Relaxed structures from a DFT study of these cases:
- solid Sc(C12H24N3)3 (C12H24N3 has SMILES CC(C)N=C([N-]C(C)C)N1CCCCC1); molecular crystal, hypothetical packing copied from the Ce analogue
- gaseous Sc(C12H24N3)3 (C12H24N3 has SMILES CC(C)N=C([N-]C(C)C)N1CCCCC1); hypothetical packing copied from the Ce analogue

They can include metastable forms, forms that only their symmetry keeps from distorting, and reference structures, such as a clean host or a free molecule. Many lattices were held, and may come from another functional.

The crystal (Sc(C12H24N3)3), relaxed in rev-vdW-DF2 with the lattice free:
{"group": "P-1", "cell": {"a": 10.086, "b": 11.534, "c": 17.41, "alpha": 81.08, "beta": 86.14, "gamma": 88.82}, "sites": [["C", "2i", 0.0052, 0.3584, 0.346], ["C", "2i", 0.0136, 0.8621, 0.6231], ["C", "2i", 0.0478, 0.6968, 0.1024], ["C", "2i", 0.056, 0.2464, 0.3949], ["C", "2i", 0.0569, 0.196, 0.6093], ["C", "2i", 0.0902, 0.5676, 0.1095], ["C", "2i", 0.1069, 0.286, 0.6566], ["C", "2i", 0.1208, 0.1843, 0.1333], ["C", "2i", 0.148, 0.7741, 0.0485], ["C", "2i", 0.1702, 0.1502, 0.5586], ["C", "2i", 0.1735, 0.3092, 0.1149], ["C", "2i", 0.1821, 0.0196, 0.851], ["C", "2i", 0.1885, 0.3813, 0.6042], ["C", "2i", 0.222, 0.9257, 0.2482], ["C", "2i", 0.2331, 0.695, 0.7808], ["C", "2i", 0.2344, 0.1004, 0.9039], ["C", "2i", 0.2615, 0.4526, 0.1884], ["C", "2i", 0.2819, 0.3176, 0.0481], ["C", "2i", 0.286, 0.0042, 0.7851], ["C", "2i", 0.2862, 0.2468, 0.434], ["C", "2i", 0.2881, 0.7536, 0.0771], ["C", "2i", 0.302, 0.326, 0.5588], ["C", "2i", 0.3106, 0.5681, 0.3576], ["C", "2i", 0.3203, 0.9452, 0.3737], ["C", "2i", 0.3246, 0.6233, 0.0891], ["C", "2i", 0.3453, 0.9627, 0.2849], ["C", "2i", 0.3475, 0.7244, 0.8278], ["C", "2i", 0.3635, 0.573, 0.2724], ["C", "2i", 0.3702, 0.0582, 0.9321], ["C", "2i", 0.3827, 0.6531, 0.5599], ["C", "2i", 0.3943, 0.6111, 0.877], ["C", "2i", 0.3961, 0.8658, 0.5739], ["C", "2i", 0.4685, 0.0465, 0.8627], ["C", "2i", 0.4736, 0.7597, 0.5501], ["C", "2i", 0.4888, 0.3945, 0.7353], ["C", "2i", 0.4964, 0.8891, 0.7787], ["H", "2i", 0.0106, 0.1212, 0.6482], ["H", "2i", 0.0113, 0.1267, 0.3158], ["H", "2i", 0.0193, 0.0579, 0.4143], ["H", "2i", 0.0209, 0.7625, 0.428], ["H", "2i", 0.0211, 0.5124, 0.1507], ["H", "2i", 0.0225, 0.3252, 0.6877], ["H", "2i", 0.0304, 0.3569, 0.2836], ["H", "2i", 0.0314, 0.2547, 0.4566], ["H", "2i", 0.0405, 0.7235, 0.1609], ["H", "2i", 0.0414, 0.1768, 0.1804], ["H", "2i", 0.0514, 0.4361, 0.3621], ["H", "2i", 0.0519, 0.2934, 0.9203], ["H", "2i", 0.0802, 0.1578, 0.0814], ["H", "2i", 0.0858, 0.54, 0.051], ["H", "2i", 0.0891, 0.0553, 0.8261], ["H", "2i", 0.0897, 0.3664, 0.0943], ["H", "2i", 0.1033, 0.6329, 0.6442], ["H", "2i", 0.1193, 0.8678, 0.0446], ["H", "2i", 0.1223, 0.854, 0.6142], ["H", "2i", 0.1247, 0.4338, 0.5623], ["H", "2i", 0.133, 0.0947, 0.5189], ["H", "2i", 0.1357, 0.9799, 0.2631], ["H", "2i", 0.1467, 0.7519, 0.9888], ["H", "2i", 0.1478, 0.6599, 0.82], ["H", "2i", 0.1589, 0.9327, 0.8853], ["H", "2i", 0.1626, 0.106, 0.954], ["H", "2i", 0.1704, 0.2411, 0.7019], ["H", "2i", 0.198, 0.7717, 0.7415], ["H", "2i", 0.1989, 0.8329, 0.2703], ["H", "2i", 0.2018, 0.1237, 0.1523], ["H", "2i", 0.2022, 0.5554, 0.3637], ["H", "2i", 0.2298, 0.442, 0.6393], ["H", "2i", 0.2358, 0.9364, 0.1843], ["H", "2i", 0.2373, 0.0937, 0.5972], ["H", "2i", 0.2421, 0.2947, 0.9949], ["H", "2i", 0.2443, 0.1904, 0.8709], ["H", "2i", 0.2459, 0.0093, 0.3908], ["H", "2i", 0.2546, 0.9396, 0.75], ["H", "2i", 0.2656, 0.6276, 0.7449], ["H", "2i", 0.2841, 0.8557, 0.3957], ["H", "2i", 0.2937, 0.7876, 0.1326], ["H", "2i", 0.294, 0.6717, 0.526], ["H", "2i", 0.2976, 0.0895, 0.7452], ["H", "2i", 0.3059, 0.8826, 0.5414], ["H", "2i", 0.3078, 0.6431, 0.2369], ["H", "2i", 0.3092, 0.5633, 0.9096], ["H", "2i", 0.3102, 0.7859, 0.8675], ["H", "2i", 0.3231, 0.4065, 0.0338], ["H", "2i", 0.3324, 0.6503, 0.3792], ["H", "2i", 0.3366, 0.5936, 0.0314], ["H", "2i", 0.3494, 0.6293, 0.6218], ["H", "2i", 0.3575, 0.4943, 0.3943], ["H", "2i", 0.3588, 0.3936, 0.5193], ["H", "2i", 0.3603, 0.9721, 0.9698], ["H", "2i", 0.3624, 0.8011, 0.0348], ["H", "2i", 0.3639, 0.2559, 0.0649], ["H", "2i", 0.3676, 0.8496, 0.6369], ["H", "2i", 0.3713, 0.2799, 0.6009], ["H", "2i", 0.4097, 0.1201, 0.9671], ["H", "2i", 0.4122, 0.9576, 0.4018], ["H", "2i", 0.4202, 0.6074, 0.1159], ["H", "2i", 0.4286, 0.9034, 0.2717], ["H", "2i", 0.4307, 0.464, 0.7013], ["H", "2i", 0.4351, 0.5765, 0.541], ["H", "2i", 0.4353, 0.9895, 0.1178], ["H", "2i", 0.444, 0.5543, 0.8384], ["H", "2i", 0.4474, 0.3833, 0.7962], ["H", "2i", 0.4571, 0.9453, 0.5615], ["H", "2i", 0.4656, 0.6289, 0.9186], ["H", "2i", 0.4746, 0.3117, 0.7127], ["H", "2i", 0.4868, 0.1359, 0.8293], ["H", "2i", 0.4937, 0.2172, 0.5122], ["N", "2i", 0.1992, 0.2325, 0.3811], ["N", "2i", 0.2221, 0.3427, 0.1857], ["N", "2i", 0.2228, 0.5526, 0.1377], ["N", "2i", 0.2481, 0.245, 0.5128], ["N", "2i", 0.3424, 0.4612, 0.2455], ["N", "2i", 0.3819, 0.0845, 0.2548], ["N", "2i", 0.4111, 0.2666, 0.4034], ["N", "2i", 0.4146, 0.9678, 0.815], ["N", "2i", 0.4579, 0.7786, 0.7772], ["Sc", "2i", 0.3503, 0.2675, 0.2828]]}

A free molecule (36 C, 72 H, 9 N and 1 Sc atoms), relaxed in rev-vdW-DF2:
118
pbc="F F F"
H 1.911 -3.462 -0.413
H 1.795 -4.689 -1.703
H 0.507 -4.554 -0.475
H 1.018 -1.554 -3.568
H 2.151 -2.921 -3.399
H 2.165 -1.583 -2.205
H -3.46 -1.161 1.481
H -4.74 0.034 1.141
H -3.038 0.564 1.335
H -3.384 1.729 -0.983
H -5.013 1.016 -1.123
H -3.801 0.744 -2.405
H 1.686 -2.973 1.897
H 1.207 -3.67 3.468
H 2.036 -2.091 3.403
H -2.075 -2.54 2.086
H -1.123 -3.94 2.652
H -0.764 -3.182 1.067
H 1.51 3.129 1.559
H 0.477 4.57 1.347
H 0.524 3.297 0.084
H -2.069 3.24 0.304
H -1.991 4.433 1.628
H -2.812 2.868 1.877
H 2.909 1.646 1.838
H 2.511 -0.055 2.189
H 4.214 0.503 2.263
H 5.017 -1.195 0.63
H 3.379 -1.899 0.579
H 4.193 -1.44 -0.934
H -0.074 0.097 -4.009
H -1.152 1.387 -4.607
H -1.526 0.534 -3.075
H -1.651 2.923 -2.024
H -1.16 3.638 -3.583
H -0.23 3.991 -2.1
H -1.707 -4.339 -0.821
H -1.841 -4.69 -2.567
H -2.791 -2.739 -4.015
H -3.313 -1.277 -3.149
H 1.392 -0.144 4.328
H 0.077 -0.687 5.407
H -2.268 0.334 4.886
H -2.345 1.543 3.585
H 3.777 1.225 -3.841
H 3.994 0.177 -2.421
H 1.985 3.771 -1.78
H 2.575 3.509 -3.445
H -3.628 -5.876 -1.37
H -4.182 -4.365 -0.608
H -5.231 -2.763 -3.92
H -5.232 -2.493 -2.164
H 1.307 2.124 5.337
H 1.501 0.903 6.618
H -2.45 2.537 5.926
H -1.097 3.176 4.966
H 6.109 1.396 -3.14
H 5.649 1.747 -1.46
H 4.322 3.986 -0.966
H 4.048 5.116 -2.316
H -5.617 -4.904 -2.6
H -4.174 -4.984 -3.625
H -0.268 2.607 7.234
H -0.935 0.97 7.104
H 5.111 3.53 -3.908
H 6.24 3.877 -2.587
H -0.179 -3.493 -2.665
H -4.043 -1.273 -0.897
H -0.447 -1.817 3.784
H -0.514 2.898 2.935
H 4.118 0.982 -0.199
H 0.94 2.28 -3.546
N -2.449 -2.744 -1.938
N -0.463 0.68 3.86
N 2.915 1.927 -2.054
N -0.272 -2.015 -1.161
N -2.037 -0.647 -0.842
N 0.06 -0.795 2.008
N -0.576 1.32 1.547
N 2.142 0.31 -0.454
N 0.581 1.407 -1.658
C 1.214 -3.98 -1.092
C 1.521 -2.208 -2.842
C -3.689 -0.231 0.94
C -3.943 0.84 -1.317
C 1.296 -2.731 2.899
C -1.07 -2.984 2.105
C 0.545 3.484 1.169
C -1.952 3.357 1.393
C 3.257 0.608 1.725
C 4.042 -1.151 0.117
C -0.715 0.935 -3.701
C -0.784 3.208 -2.64
C -2.333 -4.177 -1.71
C -3.276 -2.373 -3.081
C 0.483 0.187 4.85
C -1.718 1.179 4.41
C 3.99 1.226 -2.747
C 2.809 3.344 -2.369
C -3.725 -4.787 -1.521
C -4.68 -2.977 -2.989
C 0.802 1.293 5.86
C -1.486 2.268 5.461
C 5.349 1.891 -2.513
C 4.132 4.048 -2.053
C -4.607 -4.486 -2.736
C -0.486 1.796 6.52
C 5.281 3.39 -2.823
C 0.496 -2.954 -1.977
C -3.45 -0.402 -0.566
C -0.064 -2.036 2.771
C -0.62 2.749 1.846
C 3.424 0.246 0.244
C 0.088 1.977 -2.91
C -1.588 -1.815 -1.333
C -0.336 0.393 2.491
C 1.886 1.221 -1.41
Sc -0.021 -0.07 -0.099
